DFT results

At the PBEsol level, Sn3In5Au4Pd2 (space group P1, No. 1) shows a mean interatomic distance between indium and its 5 nearest neighbouring atoms of 2.793 Å.